Simulation summary

Compound & Case & Method & Remark & Harmonic wavenumber (intensity-weighted mean) [cm-1] \\
\hline
α-cristobalite SiO2(101) with 4.9 single silanols per nm² & band of the symmetric C-H stretch of CH3 bonded to Si (3 modes per cell) at the reacting site before the step O-SiMe3* + GaMe3 → O-GaMe2* + SiMe4 (earlier: SiMe3(NMe2) binds at O-H and loses NMe2 as HNMe2), 1.6 nm² cell & rev-vdW-DF2 & such values missed their lab check in r2SCAN+rVV10 & 2931 \\